DFT results

With PBE+D3(BJ), we obtain for ordered Zr0.5Ti0.5Se2 (No. 164) an elastic constant C33 of 58.27 GPa, an elastic constant C44 of 18.60 GPa and a Poisson's ratio (Voigt–Reuss–Hill average) of 0.209.
With DFT (PBEsol), we obtain for GaCuC2O6 (No. 148) an elastic constant C33 of 120.0 GPa and an elastic constant C44 of 9.07 GPa.
With PW91, we obtain for KBiTe2 (R-3m) (on the lattice of TlBiTe2) an elastic constant C33 of 41.33 GPa, an elastic constant C44 of 22.54 GPa, a Poisson's ratio (Voigt–Reuss–Hill average) of 0.287, an isotropic aggregate V_P of 3.016 km s⁻¹, a polycrystalline transverse sound velocity of 1.649 km s⁻¹ and a θ_D from elastic constants of 165.5 K.
Calculations on InLiO2 (No. 166) with DFT (PBE) yield an elastic constant C33 of 137.6 GPa, an elastic constant C44 of 26.64 GPa, a Poisson's ratio (Voigt–Reuss–Hill average) of 0.313, an isotropic aggregate V_P of 5.119 km s⁻¹, a polycrystalline transverse sound velocity of 2.670 km s⁻¹ and a θ_D from elastic constants of 396.3 K.
Calculations on Ga2Sc2As3N (No. 139) with DFT (PBEsol) yield an elastic constant C33 of 194.5 GPa and an elastic constant C44 of 37.30 GPa.
Calculations on BiSbSe2Te (No. 160) with r2SCAN+D3(BJ) yield an elastic constant C33 of 36.54 GPa, an elastic constant C44 of 19.15 GPa and a Poisson's ratio (Voigt–Reuss–Hill average) of 0.242.
With r2SCAN meta-GGA, we obtain for B2NAs (P-4m2) an elastic constant C33 of 461.0 GPa, an elastic constant C44 of 193.8 GPa, a Poisson's ratio (Voigt–Reuss–Hill average) of 0.159, an empirically estimated Vickers hardness of 27.55 GPa, an isotropic aggregate V_P of 9.686 km s⁻¹ and a polycrystalline transverse sound velocity of 6.170 km s⁻¹.
With DFT (PBEsol), we obtain for GaScAs2O8 (No. 81) an elastic constant C33 of 33.20 GPa and an elastic constant C44 of 8.16 GPa.
Calculations on Ga3AsSb2 (No. 119) with r2SCAN+D3(BJ)-ATM yield an elastic constant C33 of 96.57 GPa and an elastic constant C44 of 47.93 GPa.
With DFT (PBEsol), we obtain for ZrLi5NAs2 (No. 123) an elastic constant C33 of 212.7 GPa, an elastic constant C44 of 38.22 GPa, a Poisson's ratio (Voigt–Reuss–Hill average) of 0.215, an isotropic aggregate V_P of 5.978 km s⁻¹, a polycrystalline transverse sound velocity of 3.602 km s⁻¹ and a θ_D from elastic constants of 481.8 K.
With DFT (PBEsol), we obtain for BaNbS3 (P63/mmc) an elastic constant C33 of 159.4 GPa, an elastic constant C44 of 3.58 GPa and a Poisson's ratio (Voigt–Reuss–Hill average) of 0.374.
Calculations on ZrS2 (No. 186) with PBE+D3(BJ) yield an elastic constant C33 of 41.82 GPa and an elastic constant C44 of 7.85 GPa.
With vdW-DF-cx, we obtain for HfO2 (No. 137) an elastic constant C33 of 367.6 GPa, an elastic constant C44 of 47.78 GPa and a Poisson's ratio (Voigt–Reuss–Hill average) of 0.318. In the lab, HfO2 (phase not stated) shows a Poisson's ratio of 0.25 (bulk value).
Calculations on ordered W0.75Mo0.25Te2 (No. 187) with r2SCAN+rVV10 yield an elastic constant C33 of 44.13 GPa, an elastic constant C44 of 18.85 GPa and a Poisson's ratio (Voigt–Reuss–Hill average) of 0.187.
Calculations on AlSc3O6 (No. 146) with DFT (PBE) yield an elastic constant C33 of 258.4 GPa, an elastic constant C44 of 89.51 GPa, a Poisson's ratio (Voigt–Reuss–Hill average) of 0.291, an isotropic aggregate V_P of 8.781 km s⁻¹, a polycrystalline transverse sound velocity of 4.771 km s⁻¹ and a θ_D from elastic constants of 711.0 K.
Calculations on ordered Mg0.5Zn0.5S0.5Se0.5 (No. 160) with DFT (PBEsol) yield an elastic constant C33 of 143.9 GPa and an elastic constant C44 of 29.62 GPa.